Calculated properties

Crystal; Case; Theory; Remark; Result
adsorbed palladium cluster of 3 atoms on clean TiN(100); lowest-energy structure found, unreacted with the surface; RPBE; "the same calculation in r2SCAN+rVV10 missed its lab check; this method wrongly makes the bulk metal magnetic"; energy per atom relative to the bulk metal 0.87 eV
5-atom Pt nanocluster on the CH₃-capped Si(111) surface, one CH₃ per top Si atom; lowest-energy structure found, unreacted with the surface; rev-vdW-DF2; "the same calculation in r2SCAN+rVV10 missed its lab check; a larger cell may hold a lower, longer shape; rests on an intact structure that is metastable against reacting with the surface"; "energy per atom relative to the bulk metal 2.53 eV; energy to split into adsorbed clusters of 3 and 2 atoms 2.37 eV"
W_3 cluster supported on a MoTe₂ monolayer; lowest-energy structure found, unreacted with the surface; GGA-PBEsol; "the same calculation in r2SCAN+rVV10 missed its lab check; the flat form isn't level"; "energy per atom relative to the bulk metal 4.43 eV; binding energy per atom against free atoms (positive if bound) 4.71 eV"
adsorbed cobalt cluster of 2 atoms on clean TiC(100); lowest-energy structure found, unreacted with the surface; r²SCAN+rVV10; "this method missed its lab check; the reference is hcp Co, though this method puts fcc lower"; energy per atom relative to the bulk metal 1.49 eV
a 3-atom Cu cluster on β-Si3N4(10-10) with 4.5 NH2 and 4.5 NH per nm²; lowest form found, unreacted with the surface; GGA-PBEsol; the same calculation in r2SCAN+rVV10 missed its lab check; "energy per atom relative to the bulk metal 1.79 eV; binding energy per atom against free atoms (positive if bound) 2.29 eV"
Ti ad-cluster of 5 atoms on a freestanding MoS₂ sheet one layer thick, lacking one in 16 of its top S atoms; lowest-energy structure found, unreacted with the surface; rev-vdW-DF2; "the same calculation in r2SCAN+rVV10 missed its lab check; rests on an intact structure that is metastable against reacting with the surface; the flat form isn't level"; "energy per atom relative to the bulk metal 1.02 eV; binding energy per atom against free atoms (positive if bound) 4.36 eV"
Cu_2 cluster on H-terminated Si₀.₅Ge₀.₅(100)-(2×1) (one H per dimer atom); lowest-energy structure found, unreacted with the surface; GGA-PBEsol; "the same calculation in r2SCAN+rVV10 missed its lab check; rests on an intact structure that is metastable against reacting with the surface"; "energy per atom relative to the bulk metal 1.40 eV; binding energy per atom against free atoms (positive if bound) 2.68 eV"
supported Mo4 cluster on low-cristobalite SiO₂(101) covered with OSiMe3 at 2.4 groups/nm² and OH at 2.4 groups/nm²; lowest-energy structure found, unreacted with the surface; r²SCAN+rVV10; "this method missed its lab check; may include a change of the surface itself; an atom lies within the surface; rests on an intact structure that is metastable against reacting with the surface"; "energy per atom relative to the bulk metal 3.57 eV; binding energy per atom against free atoms (positive if bound) 2.41 eV; energy to split into adsorbed clusters of 2 and 2 atoms 2.62 eV"
a 4-atom Ta cluster on bare monoclinic HfO2(-111); lowest form found, unreacted with the surface; GGA-PBEsol; the same calculation in r2SCAN+rVV10 missed its lab check; "energy per atom relative to the bulk metal 2.55 eV; binding energy per atom against free atoms (positive if bound) 6.39 eV"
3-atom Pd cluster on bare β-Mo₂N(001); lowest-energy structure found, unreacted with the surface; RPBE; "the same calculation in r2SCAN+rVV10 missed its lab check; this method wrongly makes the bulk metal magnetic"; energy per atom relative to the bulk metal 0.01 eV